MgS2O6F2 in P-3 / r2SCAN+rVV10 / average Mg Bader charge 1.80 e / average S Bader charge 4.14 e / average O Bader charge -1.44 e / average F Bader charge -0.73 e
V12Ge3Sb in Pmmm / r2SCAN / average V Bader charge 0.46 e / average Ge Bader charge -1.37 e / average Sb Bader charge -1.41 e
Cu2GaTe3 in Cc / r2SCAN+rVV10 / average Cu Bader charge 0.21 e / average Ga Bader charge 0.65 e / average Te Bader charge -0.36 e
Ce4O3Cl4 in Pmm2 / r2SCAN+U / average Ce Bader charge 1.85 e / average O Bader charge -1.34 e / average Cl Bader charge -0.80 e
Y2PdGe3 in Pmm2 / r2SCAN / average Y Bader charge 1.73 e / average Pd Bader charge -1.09 e / average Ge Bader charge -0.79 e
PtY3Na3O8 in R-3m / r2SCAN / average Na Bader charge 0.87 e / average Y Bader charge 2.18 e / average Pt Bader charge 1.44 e / average O Bader charge -1.32 e
NiTaGe in Pnma / r2SCAN / average Ta Bader charge 1.19 e / average Ni Bader charge -0.47 e / average Ge Bader charge -0.72 e
NbHfCa2N4 in P2/m / r2SCAN / average Ca Bader charge 1.39 e / average Hf Bader charge 2.31 e / average Nb Bader charge 2.21 e / average N Bader charge -1.83 e